Ti(0001) with 3.4 I per nm² on its terrace, etch step *TiI2 + *I → TiI3(g) (the Ti is an adatom, and takes I from the terrace), 1.19 nm² cell by rev-vdW-DF2//r2SCAN+rVV10 (remark: not checked against measurements; its electronic state is in doubt; r2SCAN+rVV10's magnetism here may be an artefact; the open-shell product is less sure; the product is barely a minimum) → product desorption energy 5.49 eV
α-cristobalite SiO2(101) with 4.9 single silanols per nm², reaction O-H* + Cr(acac)3 → O-Cr(acac)2* + Hacac (first ligand exchange), 1.63 nm² cell by ωB97M-V//r2SCAN+rVV10 (remark: not checked against measurements) → desorption energy of the gaseous product 1.53 eV
(0001) face of β-Si3N4 carrying 6.0 Si–H and 6.0 NH per nm², etch step (*N)2(*NH)SiH + HF(g) + NH3(g) → (*N)(*NH)SiHF + *NH + NH3(g) (HF breaking the Si-N back bond (to *N), with NH3 as the proton's relay), A_cell = 1.50 nm² by r2SCAN+rVV10 (remark: not checked against measurements; a better way to the gas may need less) → desorption energy of the gas-phase product 0.33 eV
fluorinated wurtzite ZnO(10-10), with 11.9 F per nm², ligand transfer F* + SiHCl3 → Cl* + SiHFCl2, which hands Cl to a top Zn atom (originally bonded to 4 F and 1 O), 1.34 nm² cell by HSE06-D3(BJ)//r2SCAN+rVV10 (remark: not checked against measurements; includes a rearrangement after desorption; the by-product is still bonded; the ligand ends on another atom; the surface is metastable, as it has a lower form) → product desorption energy -0.99 eV
bixbyite In2O3(111) with a bridging hydroxyl coverage of 3.4 OH/nm², reaction O-H* + (O)2InMe* → (O)3In* + CH4 (later ligand exchange; following O-H* + InMe3 → O-InMe2* + CH4 and then O-H* + O-InMe2* → (O)2InMe* + CH4; the grafted In is bonded to three O of the surface), in-plane supercell area 1.78 nm² by r2SCAN+rVV10 (remark: not checked against measurements; charge probably enters the slab's conduction band, so it's sensitive to the k-mesh and method; may be largely strain) → desorption energy of the gaseous product 0.24 eV
slab of Si(111) whose top-layer atoms are each capped with one H, etch step (*Si)SiI3 + HI(g) → *SiH + SiI4(g) (HI breaking the last Si-Si back bond; once the site has reacted with 2 HI), A_cell = 1.15 nm² by rev-vdW-DF2//r2SCAN+rVV10 (remark: not checked against measurements; a better way to the gas may need less; may include the relief of strain in an etched pit; other bonds change too; the product probably lies well above its usual form) → desorption energy of the gas-phase product 0.59 eV
clean GaSb(110), etch step *SbH2 + *SbH → *Sb + SbH3(g) (SbH3 forming from SbH2 and a neighbouring SbH; once the site has reacted with 3 HCl), A_cell = 1.58 nm² by r2SCAN+rVV10 (remark: not checked against measurements; a better way to the gas may need less; includes a rearrangement after desorption; other bonds change too) → desorption energy of the gas-phase product 0.62 eV